{"compound": "Ag1 Ca1 F4", "space_group": "C2/c, #15", "method": "DFT (r2SCAN)", "theoretical maximum gap around the Fermi energy [eV]": 3.990, "theoretical gap between the highest occupied and lowest unoccupied levels [eV]": 0.000}
{"compound": "ordered Sn1.5GeSi0.5N4", "space_group": "R3m, #160", "system": "substitutional carbon impurity at the nitrogen site (C_{N}) (site 1 of 4), 1 in 32", "method": "hybrid DFT (HSE06)", "theoretical maximum gap around the Fermi energy [eV]": 1.069, "theoretical gap between the highest occupied and lowest unoccupied levels [eV]": 0.000, "net spin magnetic moment per cell [Bohr magnetons]": 1, "highest spin moment of any atom [Bohr magnetons]": 0.270}
{"compound": "Ag1 In1 Nb1", "space_group": "Cmcm, #63", "method": "r2SCAN+SOC", "DOS within ~0.4 eV of E_F [states/eV per atom]": 0.836}
{"compound": "Ge2 Mg1 O5", "space_group": "C2/c, #15", "system": "substitutional aluminum impurity at the germanium site (Al_{Ge}) (4-fold site), 1 in 8", "method": "DFT (r2SCAN)", "theoretical maximum gap around the Fermi energy [eV]": 3.279, "theoretical gap between the highest occupied and lowest unoccupied levels [eV]": 0.000}